DFT results

LaBS3(100) slab (P2_1/m, no. 11), 10.0 Å thick / LAK / ionization potential (IP): 6.01 eV
In2GaAsSb2(100) slab (I-4m2, no. 119), 6.6 Å thick / r2SCAN meta-GGA / surface formation energy: 0.54 J m⁻²
Au3SnSb2 (I4/mmm, no. 139), Sn-site Bi, 1 in every 5 substituted / r2SCAN meta-GGA / DOS within ~0.4 eV of EF: 0.402 states/eV per atom
TaMn2Co3 (Cmmm, no. 65) / r2SCAN meta-GGA / incompressibility: 191 GPa
SrCuBiSe3 (P-1), neutral Bi-on-Sr antisite, 36-atom cell / r2SCAN meta-GGA / mean outward NN displacement Δr around the defect: -0.072 Å / largest displacement of a host atom: 0.647 Å
Mg2C3 (Pnnm), (001) surface, 5.6 Å film / DFT-LDA / ionization potential (IP): 3.72 eV
Ta6NiGe2 (P-62m) / PBEsol+DMFT / maximum long-time d-shell magnetic moment in the paramagnetic phase: 0.035 μ_B / largest equal-time local magnetic moment of any d shell: 1.098 μ_B / QP mass enhancement: 1.030
Na2Li2RuO4 (C2/m, no. 12), Li-site Hg, 1 in every 6 substituted / r2SCAN meta-GGA (remark: not the ground state) / net spin magnetization integrated over the cell: 7 μ_B / maximum spin magnetic moment on a single atom: 1.393 μ_B
Zr3Nb2N5(110) slab (C2/m, no. 12), 12.0 Å thick / HSE06 hybrid DFT / electron work function: 3.45 eV
Al4NAs3 (C2, no. 5), neutral Al monovacancy (next to 4 As), 48-site supercell / DFT-LDA / DOS within ~0.4 eV of EF: 0.156 states/eV per atom
CdSiPAs (Cc, no. 9), Cd-site Hg, 1 in every 8 substituted / r2SCAN meta-GGA / cell length a: 8.207 Å / lattice constant b: 8.212 Å / c-axis lattice parameter: 6.698 Å / mean distance between the dopant and its 4 nearest neighbours: 2.610 Å / per-atom volume change ΔV/V0: 0.000 %
TiCoNi2Si2 (P21/m), (100) surface, 11.4 Å film / HSE06 hybrid DFT (remark: doubtful: it includes the strain energy of another functional's geometry) / surface formation energy: 1.99 J m⁻²